DFT results

AlGa2PAs2 (Imm2, orthorhombic) / PBE / cell volume per atom 22.7 Å3/atom
Mo4SeTe7 (P3m1), -1% uniaxial strain along [1-100] / rev-vdW-DF2 / cell volume per atom 24.8 Å3/atom